Simulation summary

Calculations on a 2D sheet of Al4Ga2Se5Te with PBE+D4 (remark: doubtful) yield an electron affinity (EA) of 3.92 eV.
With r2SCAN+rVV10, we obtain for a sheet of HfZrSe4 (space group C2/m) (3 layers) an electron affinity (EA) of 5.24 eV.
With HSE06@PBE, we obtain for the (11-20) surface of Al3P2As (space group P3m1) (3.9 Å film) an electron affinity (EA) of 3.45 eV.
With HSE06@PBE, we obtain for the ordered Na0.5Li0.5S (010) surface (space group No. 12) (6.9 Å thin film) an electron affinity (EA) of 3.21 eV.
With DFT-LDA, we obtain for a 2D sheet of 1T-hafnium disulphide (space group No. 164) (1 layer thick) an electron affinity (EA) of 5.41 eV.
With DFT (PBEsol), we obtain for the (100) surface plane of ThSiO4 (thorium orthosilicate) (space group No. 141) (10.7 Å thin film) an electron affinity (EA) of 2.55 eV.
Calculations on the (10-10) surface of wurtzite CdTe (space group P63mc) (7.9 Å film) with DFT (PBEsol) yield an electron affinity (EA) of 3.92 eV. Measurements on CdTe (F-43m) find an electron affinity of 4.5 eV (300 K).
Calculations on the ordered SrZr0.5Ti0.5O3 (100) surface (space group No. 87) (11.2 Å thin film) with RPBE yield an electron affinity (EA) of 3.06 eV.
Calculations on the ordered Sn0.25Si0.75 (11-20) surface (space group No. 160) (8.1 Å thick hydrogen-passivated film) with DFT (PBE) yield an electron affinity (EA) of 3.51 eV.
With TPSS, we obtain for a 2D sheet of ordered SnS0.5Se1.5 (remark: doubtful) an electron affinity (EA) of 5.31 eV.
Calculations on a sheet of Ge2PBr with DFT (PBE) yield an electron affinity (EA) of 4.34 eV.
Calculations on a 2D sheet of ordered GeI1.25Br0.75 with DFT (PBEsol) (remark: doubtful) yield an electron affinity (EA) of 3.90 eV.
Calculations on a sheet of WSSe (space group P-3m1) (5 layers) with HSE06@PBE (remark: doubtful) yield an electron affinity (EA) of 3.91 eV.
With PBE+D3(BJ), we obtain for a 2D sheet of In6SSe5 (space group No. 8) (1 layer thick) (remark: doubtful) an electron affinity (EA) of 4.41 eV.
Calculations on the Li2N2Sn (10-11) surface (space group No. 164) (5.0 Å thin film) with HSE06@PBE yield an electron affinity (EA) of 1.82 eV.
Calculations on the (010) surface of LiAg3Br4 (space group C2/m) (6.1 Å film) with DFT (PBE) yield an electron affinity (EA) of 4.17 eV.
Calculations on the ordered Mg0.25Zn0.75S0.75Se0.25 (010) surface (space group No. 8) (9.7 Å thin film) with DFT (PBEsol) yield an electron affinity (EA) of 3.56 eV.
Calculations on the (110) surface of zinc-blende CdS (space group F-43m) (18.6 Å film) with DFT (PBE) yield an electron affinity (EA) of 4.57 eV. In the lab, CdS (P63mc) shows an electron affinity of 4.5 eV (approximate value).
Calculations on a 2D sheet of BiSbSnTe4 (space group No. 160) (2-layer) with DFT-LDA (remark: doubtful) yield an electron affinity (EA) of 4.58 eV.
Calculations on the ordered Cd0.5Hg0.5BeS2 (11-20) surface (space group No. 156) (3.7 Å thin film) with DFT (PBEsol) yield an electron affinity (EA) of 3.70 eV.
With HSE06 hybrid DFT, we obtain for the ordered Zr0.5Ti0.5O2 (010) surface (space group No. 7) (14.9 Å thin film) an electron affinity (EA) of 3.50 eV.
Calculations on a 2D sheet of ordered GaTe0.125Se0.375S0.5 with HSE06 hybrid DFT (remark: doubtful) yield an electron affinity (EA) of 3.48 eV.
Calculations on the thortveitite-type magnesium pyroarsenate (110) surface (10.2 Å thin film) with DFT (PBEsol) yield an electron affinity (EA) of 4.39 eV.
Calculations on the GaInNSb (11-20) surface (space group No. 156) (3.9 Å thin film) with vdW-DF-C09 yield an electron affinity (EA) of 3.44 eV.